spinel Si₃N₄ by vdW-DF-cx (remark: doubtful: it includes the strain energy of another functional's geometry) → ΔE relative to P31c 21.05 meV per atom
Sn3N4 in I-43d by GGA-PBEsol → ΔE relative to P31c 4.21 meV per atom